rhombohedral PuWN$_3$ (R3c) | r²SCAN | field gradient Vzz (W): 16.4 ×10²¹ V/m² | field gradient's asymmetry (W): 0.27 | field gradient Vzz (N): -2.69 ×10²¹ V/m² | field gradient's asymmetry (N): 0.15 | quadrupole coupling size (N): 1.33 MHz | highest NQR line (N): 1.05 MHz
monoclinic Y$_6$C$_2$PSe$_3$ (C2/m) | r²SCAN | field gradient Vzz (C): -0.31 ×10²¹ V/m² | field gradient's asymmetry (C): 0.53 | field gradient Vzz (P): -0.50 ×10²¹ V/m² | field gradient's asymmetry (P): 0.65
Ca3Al2O6 (I4/mmm) | r²SCAN | field gradient Vzz (Al): 1.12 ×10²¹ V/m² | field gradient's asymmetry (Al): 0.00 | quadrupole coupling size (Al): 3.98 MHz | highest NQR line (Al): 1.19 MHz
orthorhombic BaCaGaGe (Amm2) | r²SCAN | field gradient Vzz (Ba): 3.80 ×10²¹ V/m² | field gradient's asymmetry (Ba): 0.90 | quadrupole coupling size (Ba): 21.7 MHz | highest NQR line (Ba): 12.2 MHz | field gradient Vzz (Ca): 1.97 ×10²¹ V/m² | field gradient's asymmetry (Ca): 0.59
tetragonal TlBi$_2$O$_4$Br (P4/mmm) | r²SCAN | field gradient Vzz (Tl): -3.85 ×10²¹ V/m² | field gradient's asymmetry (Tl): 0.00 | field gradient Vzz (Bi): -22.8 ×10²¹ V/m² | field gradient's asymmetry (Bi): 0.00 | quadrupole coupling size (Bi): 233 MHz | highest NQR line (Bi): 38.8 MHz
Ag2AuZn4 (Cmmm) | r²SCAN | field gradient Vzz (Ag): -2.05 ×10²¹ V/m² | field gradient's asymmetry (Ag): 0.79
orthorhombic TeO$_2$ (Fdd2) | r²SCAN | field gradient Vzz (Te): -49.4 ×10²¹ V/m² | field gradient's asymmetry (Te): 0.50 | field gradient Vzz (O): 11.5 ×10²¹ V/m² | field gradient's asymmetry (O): 0.56 | quadrupole coupling size (O): 7.15 MHz | highest NQR line (O): 2.03 MHz
rhombohedral Ba$_2$RhPdGa$_6$ (R-3m) | r²SCAN | field gradient Vzz (Ba): -9.16 ×10²¹ V/m² | field gradient's asymmetry (Ba): 0.00 | quadrupole coupling size (Ba): 52.3 MHz | highest NQR line (Ba): 26.1 MHz | field gradient Vzz (Rh): 0.36 ×10²¹ V/m² | field gradient's asymmetry (Rh): 0.00
triclinic MnNpO$_4$(OH)$_2$ (P-1) | r2SCAN+U | field gradient Vzz (Mn): 2.17 ×10²¹ V/m² | field gradient's asymmetry (Mn): 0.53 | quadrupole coupling size (Mn): 17.3 MHz | highest NQR line (Mn): 4.95 MHz | field gradient Vzz (H): 4.07 ×10²¹ V/m² | field gradient's asymmetry (H): 0.08
rhombohedral Cs$_4$La$_3$PuTe$_8$ (R-3m) | r2SCAN+rVV10 | field gradient Vzz (La): 2.41 ×10²¹ V/m² | field gradient's asymmetry (La): 0.26 | quadrupole coupling size (La): 12.0 MHz | highest NQR line (La): 2.55 MHz
tetragonal CaNiAsN (P4/nmm) | r²SCAN | field gradient Vzz (Ca): 0.87 ×10²¹ V/m² | field gradient's asymmetry (Ca): 0.00 | quadrupole coupling size (Ca): 0.863 MHz | highest NQR line (Ca): 0.185 MHz | field gradient Vzz (Ni): -2.23 ×10²¹ V/m² | field gradient's asymmetry (Ni): 0.00
tetragonal Sc$_2$MgPt$_4$In (P4/mmm) | r²SCAN | field gradient Vzz (Mg): 0.23 ×10²¹ V/m² | field gradient's asymmetry (Mg): 0.00 | quadrupole coupling size (Mg): 1.10 MHz | highest NQR line (Mg): 0.331 MHz | field gradient Vzz (In): -0.50 ×10²¹ V/m² | field gradient's asymmetry (In): 0.00
K₂TiI₂Br₄ (C2/m) | r2SCAN+rVV10 | field gradient Vzz (Br): 16.9 ×10²¹ V/m² | field gradient's asymmetry (Br): 0.17 | quadrupole coupling size (Br): 126 MHz | highest NQR line (Br): 63.5 MHz
orthorhombic Y$_5$As$_4$Te (Immm) | r2SCAN+rVV10 | field gradient Vzz (Te): -6.30 ×10²¹ V/m² | field gradient's asymmetry (Te): 0.23
Y2Si4CN6 (P21/c) | r²SCAN | field gradient Vzz (C): 0.29 ×10²¹ V/m² | field gradient's asymmetry (C): 0.56
rhombohedral SrAgAuIn (R3m) | r²SCAN | field gradient Vzz (In): 13.8 ×10²¹ V/m² | field gradient's asymmetry (In): 0.00 | quadrupole coupling size (In): 257 MHz | highest NQR line (In): 42.9 MHz